Computed values

According to PET-OMAD-S (machine-learned potential), trigonal MgSnN$_2$(11$\bar{2}$0) surface (space group P3m1, #156) (6.8 Å film) has a surface energy per unit area of 1.40 J m-2.
According to SevenNet-l3i5 (machine-learned potential), ZrSiC2 (space group P63mc) has a single-crystal elastic constant C44 of 21.91 GPa, a polycrystalline Poisson's ratio ν (Hill average) of 0.359, a longitudinal sound velocity v$_l$ (polycrystalline) of 6.876 km s⁻¹, an aggregate shear-wave velocity V$_S$ of 3.225 km s⁻¹ and a Debye temperature (elastic) of 450.1 K.
At the AM05 level, trigonal CoGe$_2$ (space group P$\bar{3}$m1, #164) (remark: doubtful: it includes the strain energy of another functional's geometry) shows a ΔE$_f$ of -0.04 eV/atom.
At the PBE+D4 level, In3P2As (space group I-4m2) shows a computed VBM–CBM gap of 0.32 eV.